Simulation summary

AuVCGe (space group R3m)
functional: GGA-PBEsol
DOS within ~0.2 eV of EF: 0.756 states/eV per atom
average band velocity magnitude at EF: 2.804 10⁵ m/s

AuSb, sheet, on the lattice of InSb
functional: GGA-PBEsol
DOS within ~0.2 eV of EF: 0.801 states/eV per atom

In2AsN (space group P-4m2), -3% biaxial strain in the (001) plane
functional: GGA-PBEsol
DOS within ~0.2 eV of EF: 0.236 states/eV per atom
average band velocity magnitude at EF: 3.320 10⁵ m/s
strain energy: 11.65 meV per atom
average in-plane stress (tensile positive): -2.886 GPa

SnVS2Te2 (space group P-6m2)
functional: DFT-LDA
DOS within ~0.2 eV of EF: 0.434 states/eV per atom
spin polarization P close to the Fermi level: -18.62 %
max. atomic spin moment ms: 0.720 Bohr magnetons

CaPd2P2 (space group I4/mmm)
functional: r²SCAN
DOS within ~0.2 eV of EF: 0.357 states/eV per atom

LaIr3B2 (space group P6/mmm)
functional: r²SCAN
DOS within ~0.2 eV of EF: 0.342 states/eV per atom

VSnSe2S2 (space group P3m1)
functional: rev-vdW-DF2
DOS within ~0.2 eV of EF: 0.416 states/eV per atom
spin polarization P close to the Fermi level: 77.50 %
max. atomic spin moment ms: 1.179 Bohr magnetons

ordered YRe2Si0.5Ge0.5C (space group Amm2), -2.4% biaxial strain in the (001) plane
functional: GGA-PBEsol
remark: doubtful: the average over energy may be far from the value at the Fermi level itself, and can even change the other way
DOS within ~0.2 eV of EF: 0.521 states/eV per atom

Mn3S2Se (space group I-4m2), -3.6% biaxial strain in the (001) plane, other dimensions held
functional: DFT-LDA
remark: not the ground state
DOS within ~0.2 eV of EF: 0.462 states/eV per atom
spin polarization P close to the Fermi level: -35.68 %
max. atomic spin moment ms: 4.693 Bohr magnetons

PtAgCuAl (space group F-43m), on the lattice of NiAgCuAl
functional: DFT-LDA
DOS within ~0.2 eV of EF: 0.289 states/eV per atom
average band velocity magnitude at EF: 11.32 10⁵ m/s

NiAg2Cu4 (space group I4mm), at 12 GPa
functional: GGA-PBEsol
DOS within ~0.2 eV of EF: 0.334 states/eV per atom

FeNi3GaAl3 (space group P4mm)
functional: DFT-LDA
DOS within ~0.2 eV of EF: 0.553 states/eV per atom

InGaPSb (space group P3m1)
functional: r²SCAN+D3(BJ)
DOS within ~0.2 eV of EF: 0.127 states/eV per atom

ZnPb3 (space group Fm-3m)
functional: GGA-PBEsol
DOS within ~0.2 eV of EF: 0.444 states/eV per atom
average band velocity magnitude at EF: 11.15 10⁵ m/s

PtFe (space group P4/mmm), on the lattice of NiFe
functional: r²SCAN
DOS within ~0.2 eV of EF: 0.433 states/eV per atom
average band velocity magnitude at EF: 6.802 10⁵ m/s
spin polarization P close to the Fermi level: -18.11 %
max. atomic spin moment ms: 2.755 Bohr magnetons
experiment: unstrained PtFe (CuAuI type, P4/mmm): ordered moment = 2.8 μB (for Fe, 300 K, atomically ordered)

WVN2 (space group P-3m1)
functional: AM05
DOS within ~0.2 eV of EF: 0.481 states/eV per atom
average band velocity magnitude at EF: 5.037 10⁵ m/s